DFT results

- gaseous YCp, name: (cyclopentadienyl)yttrium: binary-encounter-Bethe (BEB) theory on Hartree-Fock orbitals with an ωB97M-V threshold (remark: not checked against measurements; Hartree-Fock's electronic state may differ from DFT's; a ground state's spin is unsure) total ionisation cross section σ_ion for 8 eV electrons 2.53 Å², total ionisation cross section σ_ion for 10 eV electrons 4.23 Å², total ionisation cross section σ_ion for 12 eV electrons 5.96 Å², total ionisation cross section σ_ion for 15 eV electrons 7.84 Å², total ionisation cross section σ_ion for 20 eV electrons 10.7 Å², total ionisation cross section σ_ion for 30 eV electrons 14.3 Å²
- SnO2 (P42/mnm) doped on the O site at an atomic ratio Br/(Br+O) of 3.12% (1.7×10²¹ cm⁻³), periodic array of neutral dopants, at the undoped r2SCAN lattice, site symmetry m, no spin-orbit coupling: LAK on r2SCAN geometries (remark: the same calculation in HSE06 missed its lab check; another form is close in energy, and other methods may prefer it) optical effective mass along the c axis (undoped host, rigid bands, same electron concentration) 0.397 m_e, basal-plane (⊥ c) electron conductivity mass of the pristine host under equivalent rigid-band n-type doping 0.489 m_e
- bare Mo(110), reaction Hf(OiPr)4 → Hf(OiPr)3* + OiPr* (Hf(OiPr)4 = tetraisopropoxohafnium), 1.54 nm² cell: RPBE//r2SCAN+rVV10 (remark: r2SCAN+rVV10 missed its lab check on barriers) transition-state energy relative to the adsorbed state 0.41 eV, TS energy relative to separated reactants 0.62 eV
- complex formation equilibrium NH3 + [Sr(H2O)9]²⁺ ⇌ [Sr(NH3)(H2O)8]²⁺ + H2O in aqueous medium: PBE0-D3(BJ)/SMD//B3LYP-D4 with no outer waters (remark: the same calculation in ωB97M-V/SMD missed its lab check; the method's mean absolute error on like measurements is 8.8 log units) log10 of the stability constant at 25 °C -0.6
- an O vacancy near the interface of amorphous Al2O3 on amorphous SiO2, 2.1 Å into the amorphous Al2O3 from interface 2, at a site bonded to 3 Al: HISS (remark: one site in one model; a metastable level in HSE06; the glass itself may hold the carrier; the same calculation in HSE06 missed its lab check) E(0/-1) − EV, with EV of amorphous Al2O3 5.99 eV, E(-1/-2) − EV, with EV of amorphous Al2O3 6.02 eV
- amorphous In-Ga oxide (In:Ga = 1:1), O atom (bonded to 2 In and 2 Ga; 3.31 Å from the defect) at an O vacancy holding two H (charge 0; as two H on metals; the missing O was bonded to 1 In and 2 Ga; nearest metals Ga at 1.9 Å, Ga at 2.0 Å, In at 2.2 Å, In at 3.2 Å and Ga at 3.2 Å): r2SCAN meta-GGA (remark: not checked against measurements; a learned potential made the glass; with the core hole its sign may differ) initial-state contribution to the O 1s binding energy shift from the average over O atoms in the defect-free film 0.61 eV, initial-state chemical shift of the O 1s XPS binding energy from the same atom's defect-free value -0.06 eV
- elementary step *CH3NH → *CH2NH + *H on the Ni/Si-terminated (010) facet of NiSi in the cell setting with b < a < c: rev-vdW-DF2 (remark: this method missed its lab check; the barrier may be too low, as DFT didn't follow the whole path) activation barrier relative to the adsorbed reactant 0.77 eV
- aluminium nitride (space group F-43m, no. 216), shifted antiphase boundary on (110), after shear displacement parallel to the boundary plane, starting from the ideal structure: r2SCAN meta-GGA (remark: not checked against measurements) fault energy per unit area 1139 mJ/m²
- Al(acac) adsorbed on Al-terminated RuAl(100), acac: acetylacetonate: rev-vdW-DF2 minimum Al-Al bond length between adsorbate and surface 2.89 Å, nearest surface Al distance from adsorbate O 1.86 Å, nearest surface Al distance from adsorbate C 2.17 Å, maximum C-C bond length within the adsorbate 1.52 Å, d_max(Al-O) within the adsorbate 1.97 Å, d_max(C-O) within the adsorbate 1.49 Å
- intermetallic LaSn (space group Cmcm, no. 63), r2SCAN-optimized geometry with lattice parameters c < a < b: r2SCAN + Boltzmann transport with a constant relaxation time (remark: this method missed its lab check on Hall coefficients for a constant mean free path; so anisotropic that a polycrystal's value can lie far from the mean) 295 K ordinary Hall coeff. (low field, B along a, − for electrons, + for holes) 1.75 ×10⁻¹⁰ m³/C, ordinary RH at 295 K (H ∥ b, low-field limit, negative if electron-like) 11.9 ×10⁻¹⁰ m³/C, weak-field ordinary Hall constant at 295 K for a c-axis field (positive if hole-like) 4.97 ×10⁻¹⁰ m³/C, orientationally averaged weak-field ordinary Hall coefficient at 295 K 6.21 ×10⁻¹⁰ m³/C
- intermetallic Ba5Ga5Sn (space group P-6m2, no. 187), structure optimized with r2SCAN: r2SCAN + Boltzmann transport with a constant relaxation time (remark: this method missed its lab check on Hall coefficients for a constant mean free path; may not be converged) 295 K ordinary Hall coeff. (low field, B along a, − for electrons, + for holes) 8.71 ×10⁻¹⁰ m³/C, weak-field ordinary Hall constant at 295 K for a c-axis field (positive if hole-like) -10.1 ×10⁻¹⁰ m³/C, orientationally averaged weak-field ordinary Hall coefficient at 295 K 2.43 ×10⁻¹⁰ m³/C
- aqueous conversion of [YF2(OH)(H2O)4] (capped octahedral, singlet) to [YF2(OH)(H2O)2] (trigonal bipyramidal, singlet), equation balanced using liquid H2O: PBE0-D3(BJ)/SMD//B3LYP-D4 with no outer waters (remark: not checked against measurements) standard-state Gibbs free energy change (25 °C) -2.0 kJ mol⁻¹
- amorphous WO3 slab with a surface OH density of 4.1 per nm², modeling the native oxide on tungsten, reaction [C4H12NSi]H* + HfCl4 → [C4H12NSi]HfCl3* + HCl at a full inhibitor layer of bis(dimethylamino)dimethylsilane (bound by SiMe2(NMe2)2 + 2 H* → SiC4H13N* + C2H7N; 2.0 per nm²), surface cell area 1.46 nm²: optB88-vdW//r2SCAN+rVV10 (remark: not checked against measurements; from a constrained structure, not a true saddle; one patch of a glass that a learned potential made; other bonds change too; the products lie above the transition state; the reference layer relaxed to a lower form) TS energy relative to separated reactants -0.28 eV
- ZrCp(NMe2)3 adsorbed on bare α-Al2O3(0001), coverage 0.73 per nm², reacted: split into ZrC6H18N3 (on Al and O) and C5H5 (on Al), 5 Zr-C bonds opened: r2SCAN+rVV10 (remark: not checked against measurements; other products may be lower) reactive adsorption energy relative to the gas-phase molecule (negative = exothermic) -5.58 eV
- LiNbO3-type lithium metatantalate, Y atom occupying a Li lattice site: DD-RSH-CAM (remark: a further charge may be stable) highest stable charge state 2 e, q_min (lowest stable charge state) 0.00 e
- N vacancy with added F near the interface of Al2O3 on GaN(0001), at a depth of 1.5 Å in GaN, measured from interface 1 between its Ga face (0001) and Al2O3: HSE06 hybrid DFT (remark: one site in one model) net spin moment, q = +2 0.00 μ_B, nearest-neighbor distance of the F atom, to Ga, charge state +2 2.061 Å, partial charge of the fluorine atom from intrinsic atomic orbitals, charge state +2 -0.45 e
- intermediate in the aqueous cleavage of the Ge-O bond of GeH2(GeH3)-OH (a cluster model of germanium) by H3PO4, 3 further explicit waters, etchant at 1 mol/L, associative path; at this point: adduct: ωB97M-V/SMD//B3LYP-D4 Wiberg bond index (WBI) for the Ge-O bond to the departing group 0.17, IAO net charge q(Ge) of the central atom 0.65 e, net atomic charge of the leaving O from IAO population analysis -0.76 e
- gas-phase reaction Si(CH3)2(N(CH3)2)2 + SiH3OH → Si(CH3)2(OSiH3)(N(CH3)2) + HN(CH3)2, second reactant: a molecular model of a lone silanol, in its smallest model; surface modeled: silica: transition-state theory with Eckart tunneling on PW6B95-D3(BJ)//ωB97X-D3(BJ) (remark: not checked against measurements; part of the path wasn't followed, so the barrier may be higher) log₁₀ of the second-order rate constant (cm³ molecule⁻¹ s⁻¹) in the infinite-pressure limit at 100 °C -22.3, log₁₀ of the second-order rate constant (cm³ molecule⁻¹ s⁻¹) in the infinite-pressure limit at 200 °C -20.9, log₁₀ of the second-order rate constant (cm³ molecule⁻¹ s⁻¹) in the infinite-pressure limit at 300 °C -20.0, log₁₀ of the second-order rate constant (cm³ molecule⁻¹ s⁻¹) in the infinite-pressure limit at 400 °C -19.4
- Si(111)-H surface, reaction SiH4(g) + H* → SiH3* + H2(g) (exchange with a surface group; the molecule's Si atom gives one of its own H atoms to the leaving group, and takes the surface's) at a surface Si atom, 1.15 nm² supercell: rev-vdW-DF2//r2SCAN+rVV10 (remark: not checked against measurements) energy of adsorption before reaction, with negative values for bound states -0.14 eV, reaction energy from separated reactants to separated products -0.22 eV, reaction energy to the adsorbed product state, referenced to the separated reactants, before desorption -0.27 eV, ΔE_des of the gaseous product 0.04 eV
- polar orthorhombic (Pca21) HfO2 with Ti on 6.25% of the cation sites, (111) film at -3% biaxial strain, one quasi-random Hf30Ti2O64 cell, uniform polarization reversal with oxygen crossing the cation planes, through Pbcm: r2SCAN+rVV10 (remark: not checked against measurements) energy barrier for polarization reversal 119.2 meV per formula unit, ΔE between final and initial polarization states, E_final − E_initial, with dopants kept on their original sites -5.0 meV per formula unit, spontaneous polarisation along c, taken as half the switched charge 65.6 μC/cm2, out-of-plane spontaneous polarization 39.6 μC/cm2
- one Ir adatom on unsupported monolayer 1H-MoS2 with both S sites of one vertical column occupied by O: RPBE on r2SCAN+rVV10 geometries (remark: the same calculation in r2SCAN+rVV10 missed its lab check) ETS (through-sheet penetration, free atom = 0) 1.64 eV, energy relative to an adatom on the pristine sheet at the transition state for passing through 4.08 eV
- H-covered Ru(0001) (1 ML, fcc sites), reaction HfCp(NMe2)3 → Hf(C5H5)(NMe2)2* + NMe2* (HfCp(NMe2)3 = (cyclopentadienyl)tris(dimethylamido)hafnium), surface cell area 1.01 nm²: optB88-vdW//r2SCAN+rVV10 (remark: r2SCAN+rVV10 missed its lab check on barriers; a lower path may exist; crowded by its periodic images) TS energy relative to separated reactants 0.95 eV
- intermetallic Cu3Pt (space group Pm-3m, no. 221), antiphase boundary on (001), 1/2[110] translation across the fault plane: r2SCAN meta-GGA (remark: rough) expansion normal to the fault plane -0.03 Å
- aqueous Cl⁻ association ([TeCl4(H2O)2] + Cl⁻ = [TeCl5]⁻ + 2 H2O): ωB97M-V/C-PCM//B3LYP-D4 with no outer waters (remark: the same calculation in ωB97M-V/SMD missed its lab check) log10 of the stability constant at 25 °C 8.6